DFT results

Task: estimate the r2SCAN+rVV10 result for c-BN (110) covered by orthorhombic TiGe₂ (111), lattice match 3 (remark: this method failed a lab check: work of separation).
Answer: work of separation (WoS) 0.385 J/m^2